DFT results

gas-phase bond fission of SiFCl2I yielding SiCl2I + F; PBE0-D3(BJ)//ωB97X-D3(BJ) (remark: not checked against measurements); D_0 6.17 eV